Compound  Case  Theory  Remark  Calculated band gap (counting any defect levels) [eV]
layered hexagonal (held flat) AlN with Sc on 8.33% of the cation sites  clamped to the wurtzite phase's (0001) plane at +2% biaxial strain, one quasi-random Al44Sc4N48 cell  HSE06 on r²SCAN+rVV10 geometries  this method missed its lab check  3.9
Si-substituted Pca2₁ HfO2, 6.25% of cation sites  (111) film, 0% biaxial strain, one Hf30Si2O64 SQS  HSE06 on r²SCAN+rVV10 geometries  not checked against measurements  6.1